DFT results

La3CP (Cmcm); r2SCAN; elastic Debye temperature 259.9 K
Ti$_2$W (P-1, no. 2); r2SCAN; density of states within about 0.2 eV of the Fermi level 1.200 states/eV per atom
MgHg$_2$SSe$_2$ (P-3m1, no. 164), same cell size and shape as Cd$_2$MgSSe$_2$; PBEsol; bulk modulus 80 GPa
TiCdRb$_2$O$_4$ (I-4, no. 82), same cell size and shape as K$_2$CdTiO$_4$; PBEsol; calculated smallest direct gap 3.388 eV
VZr$_2$Hf$_3$N$_6$ (P3m1, no. 156), (0001) biaxial strain, ε$_∥$ = +2%, ε$_⊥$ = 0; HISS; density of states within about 0.4 eV of the Fermi level 0.256 states/eV per atom; energy relative to the unstrained cell 18.63 meV/atom; mean in-plane stress, positive in tension 12.60 GPa
Ni$_4$Pt$_7$ (P-1, no. 2), (010) biaxial strain, ε$_∥$ = +2%, ε$_⊥$ = 0; PBEsol; mean distance to the nearest neighbour 2.670 Å; shortest distance from Pt to its first shell of neighbours 2.651 Å; longest distance from Pt to its first shell of neighbours 2.783 Å
Ni12MgSi3 (P4/mmm); PBEsol; net magnetic moment 0.07 μB/atom
Cl (Cmce), at 3 GPa; rev-vdW-DF2; calculated band gap 1.94 eV